an O vacancy in amorphous In-Zn oxide (In:Zn = 1:3), 153-atom sample no. 3 by DD-PBE0 + transition-state theory with r2SCAN prefactors (remark: a learned potential made the glass; not checked against measurements; the highest saddle's energy is only estimated) => log10 of the defect diffusivity in cm²/s, charge +2, 100 °C -23.7, log10 of the defect diffusivity in cm²/s, charge +2, 200 °C -19.0, log10 of the defect diffusivity in cm²/s, charge +2, 300 °C -15.9, log10 of the defect diffusivity in cm²/s, charge +2, 400 °C -13.7
zinc-blende GaAs, N incorporated on the As sublattice next to a vacancy on the Ga sublattice, defect charge -2, electron spin 1/2, point symmetry ~C1 by HSE06 hybrid DFT => total net spin on arsenic atoms 0.85 electrons, total net spin on gallium atoms 0.15 electrons, total net spin on nitrogen atoms 0.00 electrons
a-Si3N4 slab terminated by NH2 (4.3 nm⁻²) and NH (4.3 nm⁻²), reaction Mo(MeCp)(CO)2(NO) → Mo(MeCp)(CO)(NO)* + CO (Mo(MeCp)(CO)2(NO) = dicarbonyl(methylcyclopentadienyl)(nitrosyl)molybdenum) at a full inhibitor layer of acetic acid (bound by AcOH + NH2* → C2H3O2* + NH3; 4.3 per nm²), in-plane cell area 1.16 nm² by r2SCAN+rVV10 (remark: not checked against measurements; its edge-sharing tetrahedra may be unusually reactive; one patch of a glass that a learned potential made; the slab has a lower form) => ΔEr for forming the adsorbed products from the non-interacting reactants 1.09 eV, ΔE_rxn (separated reactants → separated products) 1.29 eV
gas-phase reaction InBr3(AsH3) → InBr3 + AsH3 by CCSD(T)//PBE0-D3(BJ) => bond dissociation enthalpy at 298 K 49.5 kJ/mol
Cu substituting for Si at the Σ5 (210)[001] symmetric tilt grain boundary in diamond-cubic Si, charge state 0, single solute atom in a 0.99 nm² boundary cell by r2SCAN meta-GGA (remark: not checked against measurements) => energy change on moving the solute from a substitutional site in bulk Si to the most stable segregation site -0.78 eV
an isolated pair of neutral N and Zn atoms, lowest electronic state found, spin-unrestricted by scalar-relativistic r2SCAN => expectation value of S² at a separation of 0.9 Å 0.77, expectation value of S² at a separation of 1 Å 0.77, expectation value of S² at a separation of 1.1 Å 0.76, expectation value of S² at a separation of 1.2 Å 0.76, expectation value of S² at a separation of 1.3 Å 0.77, expectation value of S² at a separation of 1.4 Å 0.79
methylated amorphous SiO2 (a model of SiOCH), with 2.8 Si-CH3 and 1.4 OH per nm², reaction [C7H5O2]* + Ru(tmm)(CO)3 → [C7H5O2]Ru(tmm)(CO)2* + CO (Ru(tmm)(CO)3 = tricarbonyl(trimethylenemethane)ruthenium) at a full inhibitor layer of benzoic acid (bound by PhCOOH + OH* → C7H5O2* + H2O; 0.7 per nm²), 1.45 nm² cell by r2SCAN+rVV10 (remark: not checked against measurements; one patch of a glass that a learned potential made; the slab may have a lower form) => ΔEr for forming the adsorbed products from the non-interacting reactants 1.07 eV, ΔE_rxn (separated reactants → separated products) 1.08 eV
Ge in #227, Sb_Ge at the (111) intrinsic stacking fault, net charge 0, dopant plus its carrier, as at high doping levels by r2SCAN (VASP) => net atomic charge of Sb from Bader analysis, site nearest the fault plane 0.0 e, minimum Sb–Ge separation for the site nearest the fault plane 2.638 Å, off-center displacement of Sb at the site closest to the fault plane 0.00 Å, antimony Bader net charge away from the fault (bulk-like site) 0.0 e, shortest Sb–Ge bond length far from the fault 2.635 Å, off-site shift Δr(Sb) at a site remote from the fault 0.00 Å